crystal; symmetry; case; method; lowest zone-center optical phonon frequency (MLIP, imaginary shown as negative) [1/cm]; ML-potential frequency of the top Gamma-point phonon excluding the LO shift [1/cm]; MLIP-predicted frequency of the softest cell-doubling mode (negative for an unstable mode) [1/cm]; frequency of the most unstable phonon mode with a machine-learned interatomic potential (negative, or 0 if all modes are stable) [1/cm]; highest phonon frequency from a machine-learned interatomic potential [1/cm]; average phonon frequency from a machine-learning interatomic potential [1/cm]
AuBa2LaO6; R-3, #148; element: Au; a learned potential, harmonic, on a structure that the potential relaxed and DFT didn't; 35; 717; 54; 0; 805; 291